First-principles data

compound	symmetry	system	functional	remark	result
In_5 on clean tetragonal W2N(001) (β-Mo2N structure)	-	non-reacted adsorption configuration	r2SCAN+rVV10	this method missed its lab check; the program warned about an electronic state; the slab's magnetism may be an artefact; the surface is metastable, as it has a lower form	energy of the heaped or upright form less the flat-lying form 0.77 eV
(111)-oriented polar orthorhombic Hf0.5Zr0.5O2 (space group Pca2_1) between short-circuited (0001)-oriented ruthenium electrodes	-	6 cation planes thick, ordered alloy, hcp Ru strained to fit the film, abrupt single-domain model, polarization counted from cubic fluorite, with 1/4 O removed for each outermost cation at its top interface, polarized away from the top interface	PBEsol on r2SCAN+rVV10 geometries	not checked against measurements	E_z in the film (+z along the out-of-plane polarization) 2.3 MV/cm
polar o-Hf0.5Zr0.5O2 co-doped with cation-site Ta (6.25%) and anion-site N (3.12%)	-	stress-free, single Hf15Zr15Ta2O62N2 special quasirandom structure, collective polarization reversal through the Pbcm intermediate with oxygen crossing the cation planes	HSE06 on r2SCAN+rVV10 geometries	not checked against measurements	energy barrier for polarization reversal 178.1 meV per formula unit
one Mn atom on free-standing pristine monolayer 1H-WS2	-	where it lands, in a periodic sheet of 81 atoms	r2SCAN+rVV10	-	highest occupied eigenvalue aligned to the electrostatic vacuum potential on the atom's side -3.95 eV; energy of the lowest unoccupied state referenced to the atom-side vacuum level -3.83 eV
Rh5 Y1	P6/mmm, hexagonal	-	DFT-HSE06	not checked against measurements; the lattice has imaginary phonons at 295 K in one or more functionals	ballistic conductance per unit area across the (0001) plane 1.19 ×10¹⁵ S/m²; ballistic conductance per unit area across the (10-10) plane 0.823 ×10¹⁵ S/m²; ballistic conductance per unit area across the (11-20) plane 0.864 ×10¹⁵ S/m²; ballistic conductance per unit area across the (10-11) plane 1.14 ×10¹⁵ S/m²; ⟨G/A⟩ in the ballistic limit, averaged over all plane normals 1.04 ×10¹⁵ S/m²
removal of one chlorine atom from an isolated SO2Cl2 molecule to leave SO2Cl	-	-	PBE0-D3(BJ)//ωB97X-D3(BJ)	not checked against measurements	dissociation energy at 0 K 2.55 eV
hydrogen interstitial near the heterointerface of an amorphous Al2O3 film on amorphous InGaZnO4	-	within amorphous InGaZnO4, 1.7 Å off interface 1, attached to 1 O in charge state q = +1, to 1 Ga and 1 In in charge state q = -1, electron chemical potential at the VBM of a-InGaZnO4, H2 molecules as reference	DFT-HSE06	one site in one model; its depth differs with its charge; not checked against measurements	ΔE_f, charge state -1 4.32 eV
O adatom overlayer on Al/Ni-terminated NiAl(110)	-	surface cell area 0.94 nm²	optB88-vdW//rev-vdW-DF2	not checked against measurements	average formation energy per adsorbate at a coverage of 1.1 nm⁻², relative to gas-phase O2 -3.35 eV; average formation energy per adsorbate at a coverage of 4.3 nm⁻², relative to gas-phase O2 -3.71 eV; average formation energy per adsorbate at a coverage of 8.5 nm⁻², relative to gas-phase O2 -3.68 eV
gas-phase dissociative ionization e⁻ + Sb(vinyl) → Sb⁺ + C2H3 + 2 e⁻	-	-	ωB97M-V//ωB97X-D3(BJ)	not checked against measurements; an atom's spin-orbit lowering may be too small	thermodynamic threshold (T = 0 K) 11.09 eV
bare Mo(110) versus amorphous SiO2 with 4.1 OH per nm²	-	initial uptake of tricarbonyl(trimethylenemethane)ruthenium after the inhibitor acetic acid (100 Pa; a layer with a one-molecule gap in each cell wherever it stays), precursor at 10 Pa	transition-state theory on optB88-vdW//r2SCAN+rVV10 (no better than guessing on published processes)	r2SCAN+rVV10 missed its lab check on sticking probabilities; first steps on ideal surfaces, not a film's selectivity; one patch of a glass that a learned potential made; the reference surface relaxed to a lower form; the slab has a lower form; this approach missed its lab check on selectivity	log10(R_Mo(110)/R_SiO2) for uptake at 150 °C 4.2
Al1 N1	-	complex of an Al monovacancy and Mg at the Al position (V_Al–Mg_Al), lowest-energy structure on the migration pathway	DFT-HSE06	the pair may not be bound; a rival form or path lies close; not checked against measurements	relaxation volume ΔV_rel of the -4 charge state, Fermi energy at the valence band edge 13.8 Å³; relaxation volume in charge state -4 with the Fermi level at the conduction band minimum -14.2 Å³
one F atom replacing one O atom in amorphous In-Ga-Zn oxide (In:Ga:Zn atomic ratio 5:1:6)	-	O site, d(In–O) = 2.14, 2.20, 2.21 Å in the defect-free cell, E_F = E_CBM, chemical potentials from ½F2 and ½O2	HISS	a learned potential made the glass; not checked against measurements; one site in one model	ΔE_f (charge +1) -1.47 eV
pair of neutral Te and Tl atoms in vacuum	-	lowest electronic state identified	scalar-relativistic r2SCAN	-	E(HOMO) at a distance of 0.9 Å -2.55 eV; E(HOMO) at a distance of 1 Å -2.30 eV; E(HOMO) at a distance of 1.1 Å -2.59 eV; E(HOMO) at a distance of 1.2 Å -3.03 eV; E(HOMO) at a distance of 1.3 Å -3.48 eV; E(HOMO) at a distance of 1.4 Å -3.87 eV
amorphous Si3N4 with 4.3 NH2 and 4.3 NH per nm²	-	reaction N-H* + PH2(tBu) → N-PH(tBu)* + H2 (PH2(tBu) = (tert-butyl)phosphine), 1.16 nm² cell, gas at 10 Pa	transition-state theory on HSE06-D3(BJ)//r2SCAN+rVV10	r2SCAN+rVV10 missed its lab check on sticking probabilities; its edge-sharing tetrahedra may be unusually reactive; one patch of a glass that a learned potential made; the slab has a lower form; with estimated vibrations	log10 of the net rate per site in s⁻¹ at 150 °C, for this reaction in the absence of competing ones -20.9; log10 of the net rate per site in s⁻¹ at 250 °C, for this reaction in the absence of competing ones -17.2; log10 of the net rate per site in s⁻¹ at 350 °C, for this reaction in the absence of competing ones -14.6; log10 of the net rate per site in s⁻¹ at 450 °C, for this reaction in the absence of competing ones -12.7
bond scission in a free Mo(OH) molecule yielding Mo and OH	-	-	CCSD(T)//ωB97X-D3(BJ)	not checked against measurements	dissociation energy at 0 K 3.58 eV
(0001) face of bare ruthenium	-	ordered monolayer of the carboxylic acid C9H18O2 (R-COOH → RCOO* + ½ H2, R = octyl), 3.97 molecules/nm², 1 per cell	r2SCAN+rVV10 on rev-vdW-DF2 geometries	this kind of calculation missed its lab check; such changes were mostly too negative	work function change upon coating -1.63 eV